Calculated properties

According to DFT (PBEsol), Ta substituting for Ti (site 1 of 2) in WTi3O8 [Cmmm] (1 in 6) has an energy of substitution of 1.17 eV.
At the r2SCAN+rVV10 level, substitutional Li on the Ge site in ordered Si₀.₇₅Ge₀.₂₅C [P-43m, cubic] (1 out of 4) (remark: doubtful: it includes the strain energy of another functional's geometry) shows an energy of substitution of 4.06 eV.
At the PET-OMat-S (machine-learned potential) level, substitutional Cl on the S site in HgCdSTe [P-4m2, tetragonal] (1 out of 8) shows an energy of substitution of -0.83 eV.
At the DFT (PBEsol) level, substitutional Se on the As site in CdGePAs [R3m, rhombohedral] (1 out of 7) shows an energy of substitution of -0.93 eV.
According to PET-OMat-S (machine-learned potential), substitutional Te on the Se site in sulvanite Cu₃NbSe₄ [P-43m, cubic] (1 out of 16) has an energy of substitution of 0.44 eV.
At the DFT (PBE) level, substitutional N on the O site (3-fold site) in ordered Sn₀.₅Si₀.₅O₂ [Cmmm, orthorhombic] (1 out of 16) shows an energy of substitution of 4.47 eV.
According to DFT (PBEsol), In substituting for Ge in GeSi7 [R3] (1 in 4) has an energy of substitution of 0.64 eV.
At the SevenNet-l3i5+D3(BJ) (machine-learned potential) level, substitutional Br on the Se site in ordered SnS₁.₅Se₀.₅ [R-3m, rhombohedral] (1 out of 4) shows an energy of substitution of -0.91 eV.